Simulation summary

hybrid DFT (HSE06) gives In substituting for Si at the Ti$_5$Si$_3$(10$\bar{1}$1)/Si(001) interface (at a coverage of 1.69 × 10¹⁴ atoms cm⁻²) (remark: another sort of site lies lower; an idealized interface; the same calculation in r2SCAN failed its lab check) a dopant-induced shift of the electron Schottky barrier of 0.41 eV. r²SCAN+rVV10 with HSE06 band edges gives 1L-MoTe$_2$/1L-InSe (remark: this method failed a lab check: barrier for holes) a valence band offset ΔE$_v$ (positive if lower in MoTe$_2$) of -1.311 eV.